amorphous InGaZnO4 of low density (5.24 g/cm³), O atom (neighbours Ga at 1.83 Å (which has 4 O), Ga at 1.89 Å (4 O), Zn at 1.94 Å (4 O)), defect-free, quenched sample 4 by r2SCAN ΔSCF (remark: not checked against measurements; a learned potential made the glass) → core-level O 1s binding-energy shift (relative to its element's mean in the defect-free film) 0.08 eV
amorphous InGaZnO_x (In/Ga/Zn molar ratio 4/2/3), O atom (of a hydroxyl; neighbours In at 2.11 Å (which has 6 O), Zn at 2.17 Å (5 O), In at 2.27 Å (6 O); H at 1.003 Å; 1.0 Å from the defect) at interstitial H (charge -1; as a hydroxyl; nearest metals In at 2.6 Å, In at 2.8 Å, Zn at 2.8 Å, In at 2.9 Å and Zn at 3.0 Å) by HSE06 ΔSCF on r2SCAN geometries (remark: a learned potential made the glass; it may ionize in a larger cell; metals trap two of the electrons, and in HSE06 such forms are almost never as stable as charge +1; without the cell's charged background, about 0.2 eV higher per unit of positive charge) → core-level O 1s binding-energy shift (relative to its element's mean in the defect-free film) 0.52 eV
alpha-quartz SiO2, fluorine on the oxygen site complexed with aluminum on the silicon site, charge 0, atom: O with 1 Si at 1.59 Å and 1 Al at 1.70 Å, 1.7 Å from the defect by PBEsol ΔSCF on r2SCAN geometries (remark: such values missed their lab check) → core-level O 1s binding-energy shift (relative to the perfect crystal) -0.98 eV
amorphous HfO2 on amorphous In3GaZn2O8, O atom (bonded to 3 Hf at 2.00 to 2.21 Å; 0.3 Å from the defect's centre; 4.3 Å into the amorphous HfO2 from the interface) at an O vacancy (charge +2; 4.4 Å into the amorphous HfO2 from the interface) in a stack by r2SCAN ΔSCF on HSE06 geometries (remark: atoms' shifts narrowly missed their lab check; one small model of the interface; includes a wider rearrangement of the stack; atoms move off their sites; the defect has rebonded away from its first site) → core-level O 1s binding-energy shift (relative to the same atom without the defect) 0.52 eV
amorphous Al2O3 on an amorphous InGa3Zn2O8 substrate, O atom (bonded to 1 H at 0.97 Å, 1 Ga at 1.86 Å and 1 In at 2.31 Å; bonded to the added H; 3.8 Å into the amorphous InGa3Zn2O8 from the interface) at a Ga vacancy with added 2 H (charge -1; 2.4 Å into the amorphous InGa3Zn2O8 from the interface) in a stack by r2SCAN ΔSCF on HSE06 geometries (remark: atoms' shifts narrowly missed their lab check; one small model of the interface; includes a wider rearrangement of the stack) → core-level O 1s binding-energy shift (relative to the same atom without the defect) 0.95 eV
(001)-oriented monoclinic HfO2 on amorphous SiO2, O atom (bonded to 1 Si at 1.64 Å and 2 Hf at 2.15 to 2.23 Å; 2.2 Å from the defect's centre; 0.1 Å into the amorphous SiO2 from the interface) at an O vacancy with added 2 H (charge 0; 0.3 Å into the amorphous SiO2 from the interface) in a stack by PBEsol ΔSCF on HSE06 geometries (remark: atoms' shifts narrowly missed their lab check; one small model of the interface; atoms move off their sites; includes this model's interface dipole) → core-level O 1s binding-energy shift (relative to the mean line inside the monoclinic HfO2 without the defect) 0.82 eV, initial-state part of the O 1s shift (relative to the mean line inside the monoclinic HfO2 without the defect) 0.14 eV, final-state (screening) part of the O 1s shift (relative to the mean line inside the monoclinic HfO2 without the defect) 0.68 eV
amorphous In-Ga-Zn oxide (In:Ga:Zn = 1:1:4), O atom (neighbours Ga at 1.85 Å (which has 3 O), Ga at 1.90 Å (4 O), In at 2.14 Å (5 O); 2.93 Å from the defect) at an O vacancy holding one H (charge -1; as H on metal; the missing O was bonded to 1 Ga and 3 Zn; nearest metals Ga at 1.7 Å, Zn at 2.0 Å, Zn at 2.5 Å, Zn at 2.6 Å and Zn at 3.3 Å) by r2SCAN ΔSCF (remark: not checked against measurements; a learned potential made the glass; it may ionize in a larger cell; metals trap two of the electrons, and in HSE06 such forms are almost never as stable as charge +1; includes a lasting rearrangement of the glass; without the cell's charged background, about 0.2 eV higher per unit of positive charge) → core-level O 1s binding-energy shift (relative to its element's mean in the defect-free film) -0.23 eV
(0001) GaN capped with Al2O3, O atom (bonded to 3 Al at 1.77 to 1.84 Å; 3.3 Å into the amorphous Al2O3 from the interface at the N face (000-1) of GaN) in a stack by HSE06 ΔSCF (remark: atoms' shifts narrowly missed their lab check; one small model of the interface; the glass has partly ordered) → core-level O 1s binding-energy shift (relative to the mean line inside the amorphous Al2O3) -0.37 eV
monoclinic HfO2 [P2_1/c], missing oxygen atom complexed with carbon on the oxygen site, charge 0, on the O site with 3 Hf at 2.04 to 2.14 Å and the O site with 4 Hf at 2.14 to 2.25 Å, atom: O with 4 Hf at 2.03 to 2.28 Å, 4.1 Å from the defect by PBEsol ΔSCF on r2SCAN geometries (remark: such values missed their lab check) → core-level O 1s binding-energy shift (relative to the same site in the perfect crystal) 0.39 eV, core-level O 1s binding-energy shift (relative to the mean over O's sites in the perfect crystal) 0.63 eV
amorphous ZrO2 on an amorphous Al2O3 substrate, O atom (bonded to 3 Al at 1.78 to 1.84 Å; 3.4 Å from the defect's centre; 4.6 Å into the amorphous Al2O3 from the interface) at an O vacancy (charge +2; 5.2 Å into the amorphous Al2O3 from the interface) in a stack by PBEsol ΔSCF on HSE06 geometries (remark: atoms' shifts narrowly missed their lab check; one small model of the interface; includes a wider rearrangement of the stack; includes this model's interface dipole) → core-level O 1s binding-energy shift (relative to the mean line inside the amorphous ZrO2 without the defect) 1.98 eV, initial-state part of the O 1s shift (relative to the mean line inside the amorphous ZrO2 without the defect) 0.76 eV, final-state (screening) part of the O 1s shift (relative to the mean line inside the amorphous ZrO2 without the defect) 1.22 eV
a-SiO2/a-InGaZnO4 stack (model 2), O atom (bonded to 1 Zn at 1.89 Å, 1 Mg at 1.98 Å and 1 In at 2.05 Å; bonded to the added Mg; 2.1 Å into the amorphous InGaZnO4 from the interface) at Mg on Ga's site with added H (charge 0; 4.3 Å into the amorphous InGaZnO4 from the interface) in a stack by PBEsol ΔSCF on HSE06 geometries (remark: atoms' shifts narrowly missed their lab check; one small model of the interface) → core-level O 1s binding-energy shift (relative to the mean line inside the amorphous InGaZnO4 without the defect) -0.73 eV, initial-state part of the O 1s shift (relative to the mean line inside the amorphous InGaZnO4 without the defect) -0.92 eV, final-state (screening) part of the O 1s shift (relative to the mean line inside the amorphous InGaZnO4 without the defect) 0.19 eV
amorphous InGaZnO_x (In/Ga/Zn molar ratio 1/1/2), O atom (of a hydroxyl; neighbours Ga at 1.85 Å (which has 4 O), In at 2.16 Å (5 O); H at 0.990 Å; 0.99 Å from the defect) at interstitial H (charge +1; as a hydroxyl; nearest metals Ga at 2.4 Å, Ga at 2.6 Å, In at 2.8 Å, Zn at 3.1 Å and In at 3.3 Å) by r2SCAN ΔSCF (remark: a learned potential made the glass; without the cell's charged background, about 0.2 eV higher per unit of positive charge) → core-level O 1s binding-energy shift (relative to its element's mean in the defect-free film) 1.65 eV
HfSiO4-covered Si(001), O atom (bonded to 2 Si at 1.61 to 1.64 Å with an angle of 134°; 0.8 Å into the amorphous HfSiO4 from the interface) in a stack by PBEsol ΔSCF on HSE06 geometries (remark: atoms' shifts narrowly missed their lab check; one small model of the interface) → core-level O 1s binding-energy shift (relative to the mean line inside the amorphous HfSiO4) 0.50 eV, initial-state part of the O 1s shift (relative to the mean line inside the amorphous HfSiO4) 0.55 eV, final-state (screening) part of the O 1s shift (relative to the mean line inside the amorphous HfSiO4) -0.05 eV
amorphous In-Zn oxide (In:Zn = 1:3), O atom (neighbours Zn at 1.98 Å (which has 4 O), In at 2.06 Å (5 O), Zn at 2.07 Å (4 O), In at 2.17 Å (5 O); 3.47 Å from the defect) at an O vacancy (charge +2; the missing O was bonded to 1 In and 3 Zn; nearest metals Zn at 1.7 Å, In at 2.0 Å, Zn at 2.6 Å, Zn at 3.1 Å and Zn at 3.2 Å) by HSE06 ΔSCF on r2SCAN geometries (remark: not checked against measurements; a learned potential made the glass; without the cell's charged background, about 0.2 eV higher per unit of positive charge) → core-level O 1s binding-energy shift (relative to its element's mean in the defect-free film) -0.49 eV
SiO2/Si3N4 (model 2), O atom (bonded to 3 Si at 1.80 to 1.86 Å; 1.8 Å from the defect's centre; 2.1 Å into the amorphous Si3N4 from the interface) at a Si dangling bond (backed by three N) (charge +1; 2.0 Å into the amorphous Si3N4 from the interface) in a stack by HSE06 ΔSCF (remark: atoms' shifts narrowly missed their lab check; one small model of the interface; includes this model's interface dipole) → core-level O 1s binding-energy shift (relative to the mean line inside the amorphous SiO2 without the defect) 1.45 eV
amorphous In-Ga-Zn oxide (In:Ga:Zn = 1:2:1), O atom (neighbours Ga at 1.85 Å (which has 4 O), Ga at 1.96 Å (4 O), In at 2.11 Å (6 O); 3.69 Å from the defect) at interstitial H (charge -1; as H on metal; nearest metals Zn at 1.6 Å, Ga at 1.8 Å, In at 3.1 Å, Ga at 3.2 Å and Ga at 3.2 Å) by r2SCAN ΔSCF (remark: not checked against measurements; a learned potential made the glass; usually not the lowest form at this charge; without the cell's charged background, about 0.2 eV higher per unit of positive charge) → core-level O 1s binding-energy shift (relative to its element's mean in the defect-free film) -0.72 eV
SiO2/4H-SiC stack with (0001) and (000-1) interfaces (model 4), O atom (bonded to 1 H at 1.01 Å and 2 Si at 1.76 to 1.77 Å; 3.2 Å from the defect's centre; 0.9 Å into the amorphous SiO2 from the interface at the Si face (0001) of 4H-SiC) at a regular C-C bond (charge +2; 1.2 Å into the 4H-SiC from the interface at the Si face (0001) of 4H-SiC) in a stack by HSE06 ΔSCF (remark: atoms' shifts narrowly missed their lab check; one small model of the interface; a bond of the stack has broken) → core-level O 1s binding-energy shift (relative to the same atom without the defect) 3.49 eV
a-InGaO (In:Ga = 1:1), O atom (neighbours Ga at 1.90 Å (which has 4 O), Ga at 1.92 Å (5 O), In at 2.07 Å (5 O)), pristine, quenched model 1 by HSE06 ΔSCF on r2SCAN geometries (remark: not checked against measurements; a learned potential made the glass) → core-level O 1s binding-energy shift (relative to its element's mean in the defect-free film) -0.01 eV
clean W(110) surface, O atom (in C8H8O2Ru; bonded to C, and to W of the surface; one of 2 alike) of reacted tricarbonyl(1,3-cyclohexadiene)ruthenium (split into C8H8O2Ru (on W) and CO (on W)), adsorbed at a surface density of 0.88 × 10¹⁴ per cm² by PBEsol ΔSCF on r2SCAN+rVV10 geometries (remark: not checked against measurements; other products may be lower) → core-level O 1s binding-energy shift (relative to O bonded to C in gaseous Ru(chd)(CO)3, after adding the adsorbate-free surface's work function) -3.37 eV
a-InGaO (In:Ga = 1:5), O atom (neighbours Ga at 1.90 Å (which has 4 O), Ga at 1.93 Å (4 O), Ga at 1.98 Å (4 O); 3.88 Å from the defect) at an O vacancy (charge +2; the missing O was bonded to 3 Ga; nearest metals Ga at 2.0 Å, Ga at 2.1 Å, Ga at 2.5 Å, In at 3.0 Å and Ga at 3.3 Å) by r2SCAN ΔSCF (remark: not checked against measurements; a learned potential made the glass; without the cell's charged background, about 0.2 eV higher per unit of positive charge) → core-level O 1s binding-energy shift (relative to its element's mean in the defect-free film) 0.68 eV
clean Rh(111) surface, O atom (in ClMoO2; bonded to Mo, and to Rh of the surface; one of 2 alike) of the adsorbed product of the step MoO2Cl2 → MoO2Cl* + Cl*, adsorbed at a surface density of 1.01 × 10¹⁴ per cm² by RPBE ΔSCF on r2SCAN+rVV10 geometries (remark: not checked against measurements; the product may have lower forms) → core-level O 1s binding-energy shift (relative to O bonded to Mo in gaseous MoO2Cl2, after adding the adsorbate-free surface's work function) -3.34 eV
amorphous InGaZnO_x (In/Ga/Zn molar ratio 1/3/2), O atom (of a hydroxyl; neighbours Ga at 1.88 Å (which has 4 O), In at 2.14 Å (5 O); H at 1.007 Å; 1.01 Å from the defect) at interstitial H (charge +1; as a hydroxyl; nearest metals Ga at 2.4 Å, In at 2.7 Å, In at 2.7 Å, Ga at 3.0 Å and Zn at 3.3 Å) by r2SCAN ΔSCF (remark: a learned potential made the glass; without the cell's charged background, about 0.2 eV higher per unit of positive charge) → core-level O 1s binding-energy shift (relative to its element's mean in the defect-free film) 1.23 eV
amorphous InGaZnO_x (In/Ga/Zn molar ratio 5/1/6), O atom (neighbours Zn at 1.97 Å (which has 5 O), Zn at 1.98 Å (3 O), In at 2.06 Å (5 O), Zn at 2.43 Å (4 O); 2.81 Å from the defect) at interstitial H (charge -1; as H on metal; nearest metals Zn at 1.6 Å, Zn at 1.7 Å, In at 2.7 Å, In at 3.4 Å and Ga at 3.6 Å) by HSE06 ΔSCF on r2SCAN geometries (remark: not checked against measurements; a learned potential made the glass; usually not the lowest form at this charge; includes a lasting rearrangement of the glass; without the cell's charged background, about 0.2 eV higher per unit of positive charge) → core-level O 1s binding-energy shift (relative to its element's mean in the defect-free film) -0.56 eV
cubic Y2O3 [Ia-3], interstitial O, charge 0, atom: O with 1 O at 1.48 Å and 3 Y at 2.21 to 2.43 Å, part of the defect by HSE06 ΔSCF on r2SCAN geometries (remark: such values missed their lab check) → core-level O 1s binding-energy shift (relative to the perfect crystal) 2.89 eV